| compound | symmetry | method | result |
|---|---|---|---|
| La3NiGa3Sn2 | No. 189 | r2SCAN | N(EF) 0.59 per eV per atom |
| Cu6InO8Cl | Fm-3m | r2SCAN | PDOS(EF) of copper 3d orbitals per eV per atom of Cu 0.15; PDOS(EF) of indium 5s orbitals per eV per atom of In 0.00; PDOS(EF) of indium 5p orbitals per eV per atom of In 0.012; PDOS(EF) of chlorine 3p orbitals per eV per atom of Cl 0.015; PDOS(EF) of oxygen 2p orbitals per eV per atom of O 0.14 |